{"formula": "Pb3SnSe4", "sg": "C2/m", "case": "at 2 GPa", "xc": "GFN1-xTB (tight binding)", "atomic volume [A^3/atom]": 24.5}
{"formula": "NiRuGe2Si2", "sg": "R-3m", "xc": "DFT-PBEsol", "heat of formation [eV per atom]": -0.24}
{"formula": "GdLa6Se8", "sg": "Fm-3m", "xc": "DFT-r2SCAN", "atomic volume [A^3/atom]": 29.9}
{"formula": "La3RhIn3Sn2", "sg": "P-62m", "xc": "DFT-PBEsol", "average DOS within approximately ±0.2 eV of the Fermi level [states/eV per atom]": 0.403}
{"formula": "TiNiLa2O6", "sg": "R-3", "xc": "DFT-HSE06", "remark": "not the ground state", "unit-cell parameter a [angstrom]": 5.580, "lattice parameter c [angstrom]": 13.35, "ρ [g/cc]": 6.649, "average nearest-neighbor distance ⟨dNN⟩ [angstrom]": 2.043}
{"formula": "MnP-type molybdenum monoarsenide", "sg": "Pnma", "case": "under uniaxial strain of -0.75% in the [010] direction", "xc": "r2SCAN+rVV10", "average DOS within approximately ±0.2 eV of the Fermi level [states/eV per atom]": 0.526, "E_strain [meV/atom]": 0.466, "uniaxial stress (+ tensile, − compressive) [GPa]": -1.421}
{"formula": "Co4WNb5", "sg": "P4/mmm", "xc": "r2SCAN+rVV10", "average DOS within approximately ±0.2 eV of the Fermi level [states/eV per atom]": 1.034}
{"formula": "GaZnNi4Hf2", "sg": "P-3m1", "xc": "LAK", "reflectance (589 nm) [%]": 46.46, "refractive index n (λ = 589 nm)": 2.568, "optical constant k at λ = 589 nm": 2.541, "refractive index n (λ = 193 nm)": 1.472, "optical constant k at λ = 193 nm": 2.236}
{"formula": "In3LiP2Te2", "sg": "P-4m2", "xc": "DFT-HSE06", "calculated band gap [eV]": 1.50}
{"formula": "GaIn2PAs2", "sg": "I-4m2", "xc": "revTPSS", "atomic volume [A^3/atom]": 25.7}
{"formula": "SnMg2K4Si", "sg": "Amm2", "xc": "DFT-PBEsol", "bulk elastic modulus [GPa]": 15}
{"formula": "TiCr2Ag9", "sg": "P4/mmm", "case": "on the lattice of TiCr2Pt9", "xc": "PBEsol+DMFT", "maximum PM-phase persistent d-shell moment [μ_B]": 4.498, "maximum instantaneous local moment of a d shell [μ_B]": 4.556}
{"formula": "Ba3Tb2O5Cl2", "sg": "I4/mmm", "xc": "DFT-PBEsol", "heat of formation [eV per atom]": -3.05}
{"formula": "silver bismuth telluride", "sg": "P4/mmm", "xc": "vdW-DF3-opt2", "average DOS within approximately ±0.4 eV of the Fermi level [states/eV per atom]": 0.460}
{"formula": "CaZnSi", "sg": "P63/mmc", "case": "-2.25% biaxial strain in the (0001) plane", "xc": "N12-SX", "calculated band gap [eV]": 0.00}
{"formula": "ZrPtS4", "sg": "P2/m", "case": "+1% uniaxial strain along [001], other dimensions held", "xc": "r2SCAN+D3(BJ)", "average nearest-neighbor distance ⟨dNN⟩ [angstrom]": 2.448, "smallest first-neighbour distance of platinum [angstrom]": 2.418, "longest Pt bond length in the first coordination shell [angstrom]": 2.438}
{"formula": "Sn2Zn5S7", "sg": "R3m", "xc": "HISS", "remark": "doubtful: the gap is so narrow that the bands may be inverted", "directionally averaged hole effective mass (harmonic mean) [m0]": 2.486}
{"formula": "Mo2SSe3", "sg": "P3m1", "case": "-3% biaxial strain in the (0001) plane", "xc": "r2SCAN+D3(BJ)", "E_strain [meV/atom]": 29.15, "mean in-plane stress (negative in compression) [GPa]": -8.078}
{"formula": "Al3TeSe2", "sg": "C2/m", "xc": "r2SCAN+D3(BJ)", "remark": "doubtful", "CBM effective mass [m0]": 0.55}
{"formula": "Ag5Hf2", "sg": "I4/mmm", "xc": "DFT (LDA)", "atomic volume [A^3/atom]": 17.5}
{"formula": "Au2MgF8", "sg": "I422", "xc": "PET-MAD-S 1.6 (machine-learned potential)", "heat of formation [eV per atom]": -1.86}
{"formula": "Sr2CdPBi", "sg": "Cmc21", "xc": "MACE-MPA-0+D3(BJ) (machine-learned potential)", "atomic volume [A^3/atom]": 29.5}
{"formula": "VTiZrN4", "sg": "Cmc21", "xc": "TM", "average DOS within approximately ±0.4 eV of the Fermi level [states/eV per atom]": 0.307}
{"formula": "AlFeOsTi", "sg": "F-43m", "case": "under biaxial strain of +1.2% in the (001) plane", "xc": "MACE-MPA-0 (machine-learned potential)", "atomic volume [A^3/atom]": 13.8}